DFT results

WC run on tetragonal C8 Nb1 Si4 Ta3 [I-4m2], neutral vacancy on the Si sublattice, cell size N_atoms = 32 finished: average DOS within approximately ±0.4 eV of the Fermi level = 0.358 states/eV per atom
GFN1-xTB (tight binding) run on monoclinic C3 Ge2 Si5 [Cm] (remark: doubtful: this method may have relaxed the cell to another structure than the given one) finished: average DOS within approximately ±0.4 eV of the Fermi level = 0.253 states/eV per atom
PBE run on orthorhombic Ag6 Al1 Sn1 [Pmm2], Cd atom occupying an Ag lattice site (site 4 of 4), substituted fraction x = 1/24 finished: average DOS within approximately ±0.4 eV of the Fermi level = 0.286 states/eV per atom
PBE run on IrPtGeSi [Pm], Zn substituting for Pt (10-fold site), under -1.5% of biaxial strain in the (001) plane (on the ordered crystal's own axes), 25% Zn finished: average DOS within approximately ±0.4 eV of the Fermi level = 0.284 states/eV per atom
PBE+D3(BJ) run on monoclinic Mo1 Te4 W1 [P21/m], neutral vacancy on the Te sublattice (site 2 of 4), cell size N_atoms = 24 finished: average DOS within approximately ±0.4 eV of the Fermi level = 0.390 states/eV per atom
r2SCAN run on rhombohedral Fe3 Ni4 [R3m], Mo atom occupying a Fe lattice site (site 2 of 3), with 16.7% molybdenum finished: average DOS within approximately ±0.4 eV of the Fermi level = 0.971 states/eV per atom, DOS spin polarization near EF = -61.82 %, net spin magnetisation per cell = 19.62 μB, maximum local spin moment = 2.978 μB
PBE run on orthorhombic Ge1 Mo1 Si1 [Pnma] finished: average DOS within approximately ±0.4 eV of the Fermi level = 0.117 states/eV per atom
vdW-DF-cx run on post-perovskite CaIrO3 finished: average DOS within approximately ±0.4 eV of the Fermi level = 0.511 states/eV per atom, DOS spin polarization near EF = -7.00 %, maximum local spin moment = 0.310 μB
LDA run on hexagonal Ag3 Cd1 [P63/mmc] (remark: doubtful) finished: average DOS within approximately ±0.4 eV of the Fermi level = 0.347 states/eV per atom
RPBE run on aurostibite (AuSb2) finished: average DOS within approximately ±0.4 eV of the Fermi level = 0.421 states/eV per atom
PBE run on tetragonal Bi2 O2 Te1 [I4/mmm], neutral Bi antisite on the Te site, cell size N_atoms = 25 finished: average DOS within approximately ±0.4 eV of the Fermi level = 0.166 states/eV per atom
r2SCAN run on hexagonal C1 Ta1 [P63mc] finished: average DOS within approximately ±0.4 eV of the Fermi level = 0.336 states/eV per atom